Mg2SiSe4 in Pnma | HSE06 | calculated energy band gap 3.07 eV